First-principles data

rev-vdW-DF2 run on WSeTe [Cmc21] finished: relative energy E_rel (reference: Pnnm ordering) = 13.83 meV atom⁻¹